{"compound": "SrHgS2O8", "space_group": "#148", "method": "HSE06 hybrid DFT", "remark": "doubtful", "hole effective mass (harmonic mean over directions) [m0]": 2.397}
{"compound": "Mo4CuGeC2", "space_group": "#187", "method": "MACE-MPA-0 (machine-learned potential)", "atomic volume [Å3/atom]": 12.9}
{"compound": "RuCu3Al5", "space_group": "#119", "system": "+2.4% strain applied along the [100] axis", "method": "r2SCAN meta-GGA", "cell length c [Å]": 17.51, "density ρ [g cm⁻³]": 5.051, "avg. NN distance r_NN [Å]": 2.429, "smallest first-neighbour distance of aluminum [Å]": 2.404, "longest Al bond length in the first coordination shell [Å]": 3.036, "strain averaged over the two transverse directions [%]": -0.686}
{"compound": "orthorhombic perovskite ScVO3", "system": "+1% strain applied along the [010] axis", "method": "SOGGA", "largest local magnetic moment (spin contribution) [Bohr magnetons]": 1.774}
{"compound": "VPd3", "space_group": "#69", "system": "+1% biaxial strain parallel to (001)", "method": "DFT (PBEsol)", "unit cell dimension a [Å]": 5.446, "b [Å]": 5.453, "cell length c [Å]": 7.628, "density ρ [g cm⁻³]": 10.86, "avg. NN distance r_NN [Å]": 2.711, "smallest first-neighbour distance of vanadium [Å]": 2.711}
{"compound": "VCo", "space_group": "#221", "system": "+3% strain applied along the [111] axis", "method": "HSE03", "calculated bandgap [eV]": 0.00}
{"compound": "Ba2AgLiTe2F2", "space_group": "#115", "method": "HSE06 hybrid DFT", "calculated minimum vertical band gap [eV]": 2.912, "hole effective mass (harmonic mean over directions) [m0]": 0.547}
{"compound": "U2N2S", "space_group": "P-3m1", "method": "DFT (PBEsol)", "remark": "doubtful", "density ρ [g cm⁻³]": 11.52}
{"compound": "TiAl3N4", "space_group": "#221", "method": "TASK", "reflectance R at λ = 589 nm [%]": 10.63, "index of refraction n for 589 nm light": 0.544, "Im(ñ) at 589 nm": 0.224, "index of refraction n for 193 nm light": 2.733, "Im(ñ) at 193 nm": 1.024}
{"compound": "In3GaPAs3", "space_group": "#156", "system": "+0.75% biaxial strain parallel to (0001)", "method": "r2SCAN meta-GGA", "strain along the (0001) plane normal [%]": -0.353}
{"compound": "LaCuNiGe2", "space_group": "#119", "method": "DFT (PBEsol)", "atomic volume [Å3/atom]": 17.2}
{"compound": "HgGeBi2", "space_group": "#122", "system": "+1.6% strain applied along the [110] axis", "method": "HSE06 hybrid DFT", "density of states N(E) averaged over approximately E_F ± 0.2 eV [states/eV per atom]": 0.091}
{"compound": "Y6UO12", "space_group": "#148", "method": "r2SCAN meta-GGA", "remark": "doubtful: it includes the strain energy of another functional's geometry", "heat of formation [eV/atom]": -3.90}
{"compound": "SrCo2Ga5", "space_group": "#71", "method": "DFT (PBEsol)", "density of states N(E) averaged over approximately E_F ± 0.2 eV [states/eV per atom]": 0.585, "VRH shear modulus G [GPa]": 42.33, "Hill-averaged Young's modulus [GPa]": 106.9, "ν_VRH": 0.262, "speed of sound (longitudinal, polycrystalline) [km/s]": 4.390, "isotropic aggregate V_S [km/s]": 2.491}
{"compound": "K2TcF6 (potassium hexafluorotechnetate(IV))", "space_group": "#164", "method": "PET-MAD-S 1.6 (machine-learned potential)", "heat of formation [eV/atom]": -2.65}
{"compound": "CaYSe2", "space_group": "Fd-3m", "method": "DFT (PBEsol)", "heat of formation [eV/atom]": -1.94}